DFT results

Calculations on PaPt3 [P63/mmc] with r²SCAN yield a calculated VBM–CBM gap of 0.00 eV.

With r²SCAN, we obtain for Mo5Si2N8 [R3m] a calculated VBM–CBM gap of 0.00 eV.

With GGA-PBE, we obtain for CoSn2 [I4/mcm] a calculated VBM–CBM gap of 0.00 eV.

With r²SCAN, we obtain for RbTlTe2 [I-4] a calculated VBM–CBM gap of 0.40 eV.